With r2SCAN+rVV10, we obtain for amorphous indium-germanium-selenium-sulfur (14 at.% In, 22 at.% Ge, 6 at.% Se and 58 at.% S) (remark: a learned potential made the glass; this method failed its lab check; its conductivities tend to be low) an Allen-Feldman thermal conductivity at room temperature of 0.213 W/m-K and a thermal diffusivity (300 K) of 0.149 mm²/s.